Computed values

- SiO2/4H-SiC structure with polar interfaces, C atom (bonded to 1 H at 1.12 Å and 3 Si at 1.91 to 1.96 Å; bonded to the added H; 0.5 Å into the 4H-SiC from the interface at the C face (000-1) of 4H-SiC) at interstitial H (charge +1; at the interface at the C face (000-1) of 4H-SiC) in a stack: HSE06 (remark: one small model of the interface) IAO-derived net atomic charge q(C) in the ground state -1.01 e